r2SCAN predicts that ordered In0.75Al0.25P0.75As0.25 in #8 ((010) in-plane biaxial strain of +2.4%, no out-of-plane cell relaxation) has a me* of 0.08 m_0.